First-principles data

- Hf4TiS10 [P-3m1], Sb substituting for Ti, 1 in 4: rVV10 (remark: doubtful: the moment doesn't fit the electron count, so bands are partly filled on this k-mesh) total spin moment m_s of the cell 0.536 μ_B, maximum site-projected spin moment 0.050 μ_B
- Ga3Al4P6As [R3m], Ge substitutional on Ga (next to 4 P), 1 in 9: M11 (remark: doubtful) total spin moment m_s of the cell 0.500 μ_B, maximum site-projected spin moment 0.038 μ_B
- In2AlP2As [P3m1], Ru substitutional on In (site 1 of 4), 1 in 16: r2SCAN (remark: doubtful) total spin moment m_s of the cell 1 μ_B, maximum site-projected spin moment 0.455 μ_B
- MgAg2InF7 [Imma], Hg substitutional on In, 1 in 4: r2SCAN total spin moment m_s of the cell 1 μ_B, maximum site-projected spin moment 0.345 μ_B
- HfPtS2Se2 [P3m1], As substitutional on Se (next to 3 Pt), 1 in 8: r2SCAN+rVV10 (remark: doubtful: the moment doesn't fit the electron count, so bands are partly filled on this k-mesh) total spin moment m_s of the cell 0.889 μ_B, maximum site-projected spin moment 0.156 μ_B
- GaAl5As3Sb3 [Pm], neutral As vacancy (site 2 of 3), 24-atom cell: MGGAC (remark: doubtful) total spin moment m_s of the cell 1 μ_B
- Li3NbO4 [I-43m], Pb substituting for Li, 1 in 12: LDA+U total spin moment m_s of the cell 0.958 μ_B, maximum site-projected spin moment 0.303 μ_B
- MgTa2O6 [P42/mnm], Mn substitutional on Mg, 1 in 4: r2SCAN+rVV10 total spin moment m_s of the cell 5 μ_B
- K6MnTe4 [P63mc], Fe substitutional on Mn, 1 in 4: PBEsol total spin moment m_s of the cell 19 μ_B, maximum site-projected spin moment 4.271 μ_B
- LiNbO3-type LiTaO3, Sc substitutional on Ta, 1 in 14: r2SCAN total spin moment m_s of the cell 2 μ_B, maximum site-projected spin moment 0.525 μ_B
- CoGa2S4 [I-4], In substitutional on Co, 12.5% In: LDA total spin moment m_s of the cell 20 μ_B, maximum site-projected spin moment 2.049 μ_B
- Be2H3BO5 [P1], neutral Be vacancy (site 1 of 2), 33-atom cell: PBEsol+SOC total spin moment m_s of the cell 2 μ_B, maximum site-projected spin moment 0.409 μ_B, maximum magnitude of the site-projected orbital moment 0.002 μ_B